Calculated properties

With HSE, we obtain for the Zn-S pair (Zn_{i}–S_{O}) in ZnO (remark: shallow levels aren't counted) an only thermodynamically stable charge state of 2 e. With HSE, we obtain for the P-Ge pair (PN–GeGa) in GaN (remark: shallow levels aren't counted) an only thermodynamically stable charge state of 1 e. With HSE, we obtain for Zn on Ga's site next to interstitial Ga in β-Ga2O3 (C2/m) (remark: shallow levels aren't counted) an only thermodynamically stable charge state of 2 e. Calculations on the Sn-Sn pair (SnIn–SnIn) in InGaZnO4 (P2/m, #10) (ordered mixed crystal) with HSE (remark: shallow levels aren't counted) yield an only thermodynamically stable charge state of 2 e. With HSE, we obtain for S on As's site next to S on As's site in CuAu-I ordered InGaAs2 (P-4m2) (an ordered alloy) (remark: shallow levels aren't counted) an only thermodynamically stable charge state of 2 e. Calculations on the Ge-Ge pair (GeSi–GeSi) in 4H-SiC with HSE (remark: shallow levels aren't counted) yield an only thermodynamically stable charge state of 0 e. Calculations on the Se-In pair (SeAs–InGa) in GaAs with HSE (remark: shallow levels aren't counted) yield an only thermodynamically stable charge state of 1 e. Calculations on substitutional In (InGe) in Ge with HSE (remark: shallow levels aren't counted) yield an only thermodynamically stable charge state of -1 e.